Crystal; Space group; Method; Average DOS within approximately ±0.2 eV of the Fermi level [states/eV per atom]
ZrTiTa2Si4; Pmm2; DFT (r2SCAN); 0.449